First-principles data

TaTiSiC3 [P3m1] was studied in HSE06 hybrid DFT, where its heat of formation equals -0.10 eV atom⁻¹. Within r2SCAN meta-GGA, CaGa2P2O7 [R32] is found to have a heat of formation of -2.18 eV atom⁻¹.